Simulation summary

Q: What does PET-OMat-S (machine-learned potential) give for CaAsH (P2_1/m, #11)?
A: The ΔEf is -0.68 eV per atom.

Q: What does DFT-PBEsol give for Rh3Nb2Mg (P4/mmm, #123)?
A: The ΔEf is -0.44 eV per atom.

Q: What does DFT-HSE06 give for BiAlPAs (Cc)?
A: The ΔEf is -0.16 eV per atom.

Task: estimate the DFT-HSE06 result for La2Ni2O3N (Fmmm).
Answer: ΔEf -1.98 eV per atom

Task: estimate the SOGGA result for InB4P5 (R3m, #160).
Answer: ΔEf -0.20 eV per atom

Q: What does LAK give for NiNbGe (I4/mmm, #139)?
A: The ΔEf is -0.44 eV per atom.

Q: What does DFT-HSE06 give for GaPt2Hf (P6_3/mmc, #194)?
A: The ΔEf is -1.19 eV per atom.

Task: estimate the rev-vdW-DF2 result for AgPt2Sc (I4/mmm, #139).
Answer: ΔEf -0.81 eV per atom

Task: estimate the LAK result for In2Ag3La (Cmmm, #65) (remark: doubtful: it includes the strain energy of another functional's geometry).
Answer: ΔEf -0.24 eV per atom

Q: What does rVV10 give for NbSnHf2Se8 (P3m1, #156)?
A: The ΔEf is -0.88 eV per atom.

Q: What does DFT (LDA) give for In3B3As4Sb2 (P3m1, #156) (remark: doubtful: it includes the strain energy of another functional's geometry)?
A: The ΔEf is 0.35 eV per atom.

Q: What does optB88-vdW give for Hf2MgC (P6_3/mmc, #194)?
A: The ΔEf is -0.53 eV per atom.

Q: What does DFT-r2SCAN give for In2Ga2P3Bi (Cmm2, #35)?
A: The ΔEf is -0.23 eV per atom.

Task: estimate the WC result for HgMg6O7 (R-3m, #166).
Answer: ΔEf -2.61 eV per atom

Task: estimate the WC result for ordered Hg0.5Zn0.5Se (I-42d, #122) (remark: doubtful: it includes the strain energy of another functional's geometry).
Answer: ΔEf -0.44 eV per atom

Task: estimate the AM05 result for Hg3S2Se (Pmn2_1, #31) (remark: doubtful: it includes the strain energy of another functional's geometry).
Answer: ΔEf -0.17 eV per atom